BiPd₆Zn (P4/mmm)
functional: r²SCAN
450 nm reflectance: 65 %
550 nm reflectance: 66 %
633 nm reflectance: 66 %
650 nm reflectance: 66 %

CaIn₄Ru (Cmcm)
functional: r²SCAN
450 nm reflectance: 55 %
550 nm reflectance: 60 %
633 nm reflectance: 61 %
650 nm reflectance: 62 %

Ga₂Mg₅Sr (Immm)
functional: r²SCAN
450 nm reflectance: 68 %
550 nm reflectance: 64 %
633 nm reflectance: 65 %
650 nm reflectance: 64 %

Pd₁₅SbZn₄ (P4/mmm)
functional: r²SCAN
450 nm reflectance: 61 %
550 nm reflectance: 62 %
633 nm reflectance: 62 %
650 nm reflectance: 63 %

LaRhAg2 (I4/mmm)
functional: r²SCAN
450 nm reflectance: 50 %
550 nm reflectance: 50 %
633 nm reflectance: 46 %
650 nm reflectance: 46 %

Au₅Pd₆Ta (Cmmm)
functional: r²SCAN
450 nm reflectance: 60 %
550 nm reflectance: 65 %
633 nm reflectance: 62 %
650 nm reflectance: 62 %

Cu₂Sb₃ (R3̄c)
functional: r²SCAN
450 nm reflectance: 76 %
550 nm reflectance: 80 %
633 nm reflectance: 81 %
650 nm reflectance: 81 %

AlTi₂V₂ (I4/mmm)
functional: r²SCAN
450 nm reflectance: 51 %
550 nm reflectance: 56 %
633 nm reflectance: 56 %
650 nm reflectance: 56 %

Sc3Ni6In2 (Im-3m)
functional: r²SCAN
450 nm reflectance: 55 %
550 nm reflectance: 64 %
633 nm reflectance: 65 %
650 nm reflectance: 66 %

GaMo₂Ti (Ama2)
functional: r²SCAN
450 nm reflectance: 58 %
550 nm reflectance: 56 %
633 nm reflectance: 59 %
650 nm reflectance: 59 %

Ga₂Pt₉Zn (P4/mmm)
functional: r²SCAN
450 nm reflectance: 64 %
550 nm reflectance: 64 %
633 nm reflectance: 59 %
650 nm reflectance: 57 %

SrScAs (I4/mmm)
functional: r2SCAN+rVV10
450 nm reflectance: 35 %
550 nm reflectance: 29 %
633 nm reflectance: 21 %
650 nm reflectance: 21 %

Al₂Au₂Zr (P4/nmm)
functional: r²SCAN
450 nm reflectance: 46 %
550 nm reflectance: 48 %
633 nm reflectance: 47 %
650 nm reflectance: 48 %

Mg₂PtY (Cmcm)
functional: r²SCAN
450 nm reflectance: 55 %
550 nm reflectance: 61 %
633 nm reflectance: 62 %
650 nm reflectance: 61 %

Ba2Pd8As (Amm2)
functional: r²SCAN
450 nm reflectance: 50 %
550 nm reflectance: 54 %
633 nm reflectance: 53 %
650 nm reflectance: 54 %

Ag₂Ca₈Rh₃ (Cmmm)
functional: r²SCAN
450 nm reflectance: 51 %
550 nm reflectance: 59 %
633 nm reflectance: 63 %
650 nm reflectance: 63 %